First-principles data

Calculations on NaPO3 (space group R-3c) with MACE-MPA-0+D3(BJ) (machine-learned potential) yield a lowest optical phonon at the zone centre (negative if imaginary) of 86.79 cm⁻¹.
Calculations on Pb2HfTiO6 (space group Pmm2) (-0.8% biaxial strain in the (001) plane) with PBE yield a lowest optical phonon at the zone centre (negative if imaginary) of 33.27 cm⁻¹, a mean electronic relative permittivity of 6.218 and a long-wavelength refractive index (mean over directions) of 2.494.
With GFN1-xTB (tight binding), we obtain for HfSi5N8 (space group R-3m) a lowest optical phonon at the zone centre (negative if imaginary) of 136.7 cm⁻¹.
Calculations on Sn7C (space group P-43m) (-3% biaxial strain in the (001) plane) with PET-OMat-S (machine-learned potential) yield a lowest optical phonon at the zone centre (negative if imaginary) of 27.19 cm⁻¹.
With r2SCAN, we obtain for CoSn2 (space group I4/mcm) (+3% biaxial strain in the (001) plane) a lowest optical phonon at the zone centre (negative if imaginary) of 93.16 cm⁻¹.
With rev-vdW-DF2, we obtain for Ba2Bi2Se5 (space group P-3m1) a lowest optical phonon at the zone centre (negative if imaginary) of 25.45 cm⁻¹.
Calculations on rocksalt LaP (space group Fm-3m) (-3% biaxial strain in the (001) plane) with PBE+D3(BJ) yield a lowest optical phonon at the zone centre (negative if imaginary) of 141.9 cm⁻¹.
Calculations on a sheet of InBr3 with PET-OMAD-S (machine-learned potential) yield a lowest optical phonon at the zone centre (negative if imaginary) of 47.38 cm⁻¹.
With SevenNet-l3i5 (machine-learned potential), we obtain for CoIrGe2Si2 (space group R-3m) a lowest optical phonon at the zone centre (negative if imaginary) of 78.19 cm⁻¹.
With PBE, we obtain for Cd2ZnS2Se (space group Imm2) a lowest optical phonon at the zone centre (negative if imaginary) of 48.00 cm⁻¹.
With PBE, we obtain for Zn2SSe (space group P-4m2) (+2.4% uniaxial strain along [001], other dimensions held) a lowest optical phonon at the zone centre (negative if imaginary) of 80.00 cm⁻¹, a mean electronic relative permittivity of 6.679 and a long-wavelength refractive index (mean over directions) of 2.584.
With PET-OMat-S (machine-learned potential), we obtain for GaAlAsSb (space group R3m) a lowest optical phonon at the zone centre (negative if imaginary) of 56.73 cm⁻¹.
Calculations on Li3LaBi2 (space group P-3m1) (+2% biaxial strain in the (0001) plane) with PBEsol yield a lowest optical phonon at the zone centre (negative if imaginary) of 62.46 cm⁻¹.
Calculations on hexagonal-diamond Ge (+3% uniaxial strain along [11-20]) with GFN1-xTB (tight binding) yield a lowest optical phonon at the zone centre (negative if imaginary) of 49.85 cm⁻¹.
With MACE-MPA-0 (machine-learned potential), we obtain for TiSiC2 (space group P63mc) a lowest optical phonon at the zone centre (negative if imaginary) of 116.0 cm⁻¹.
Calculations on Y3C2Br (space group P-3m1) (+1.5% biaxial strain in the (0001) plane) with optB88-vdW yield a lowest optical phonon at the zone centre (negative if imaginary) of -25.94 cm⁻¹.
Calculations on hcp Ir (space group P63/mmc) (-2% biaxial strain in the (0001) plane) with GFN1-xTB (tight binding) yield a lowest optical phonon at the zone centre (negative if imaginary) of 63.75 cm⁻¹.
With PET-OMat-S (machine-learned potential), we obtain for Sc2Mn2N3Cl3 (space group P-6m2) a lowest optical phonon at the zone centre (negative if imaginary) of -32.01 cm⁻¹.
Calculations on α-cristobalite SiO2 (space group P41212) (+1% uniaxial strain along [001]) with Tersoff (force field) yield a lowest optical phonon at the zone centre (negative if imaginary) of -28.02 cm⁻¹.
Calculations on AuInF4 (space group Cmmm) with PBE+D3(BJ) yield a lowest optical phonon at the zone centre (negative if imaginary) of -115.2 cm⁻¹.
With PET-OMat-S (machine-learned potential), we obtain for Cd5Hg3S7Se (space group R3m) a lowest optical phonon at the zone centre (negative if imaginary) of 16.61 cm⁻¹.
With PBEsol, we obtain for InGaAl2S6 (space group P-3m1) a lowest optical phonon at the zone centre (negative if imaginary) of -90.67 cm⁻¹.
With Stillinger-Weber (force field), we obtain for Zn6S2Se3Te (space group Cm) a lowest optical phonon at the zone centre (negative if imaginary) of 71.86 cm⁻¹.
With PBEsol, we obtain for ScGaGeSiO7 (space group P1) (-3% biaxial strain in the (001) plane, other dimensions held) a lowest optical phonon at the zone centre (negative if imaginary) of 131.5 cm⁻¹, a mean electronic relative permittivity of 3.740 and a long-wavelength refractive index (mean over directions) of 1.934.